## α-NiS (#194)
r²SCAN results
ΔE to next VB (same spin): 0.00 eV

## TaBTe (#166)
HSE results
theoretical Eg^SOC: 0.00 eV